{"formula": "SrAl2Zn2Ga2", "sg": "No. 166", "case": "on the lattice of SrMg2Zn2Ga2", "xc": "optB88-vdW", "calculated band gap [eV]": 0.00}
{"formula": "Pb2Cd2SSe3", "sg": "Pm", "xc": "rev-vdW-DF2", "hole mass (harmonic mean over directions) [m_e]": 0.463, "shear modulus (Hill average) [GPa]": 23.94, "Young's modulus (Hill average) [GPa]": 62.68, "Poisson's ratio (Hill average)": 0.309, "longitudinal speed of sound in a polycrystal [km/s]": 3.462}
{"formula": "MnNi3S4", "sg": "No. 215", "xc": "PBEsol+DMFT", "largest lasting moment of a d shell in the paramagnet [μB]": 0.130, "largest instantaneous moment of a d shell [μB]": 1.992, "mass enhancement of the quasiparticles": 1.349}
{"formula": "Fr2KYCl6", "sg": "No. 225", "xc": "PBEsol", "bulk modulus [GPa]": 18}